SrReH₉ (P6₃/mmc) | DFT-r2SCAN | mean Bader charge (Sr) 1.64 e | mean Bader charge (Re) 1.26 e | mean Bader charge (H) -0.32 e
MgNi₂Cu₃ (P6/mmm) | DFT-r2SCAN | resistivity times mean free path along worst axis 13.6 ×10⁻¹⁶ Ω m²